DFT results

Q: What does r2SCAN+rVV10 give for a free-standing wurtzite (P6_3mc) AlN(0001) slab with 2 cation layers (2×2 surface unit cell, area 33 Å², 3 F⁻ added to the positively charged face and an equal number of H⁺ to the negatively charged face) (remark: not checked against measurements; sensitive to the arrangement of H)?
A: The ΔE_vac (P+ surface minus P− surface) is 3.07 eV.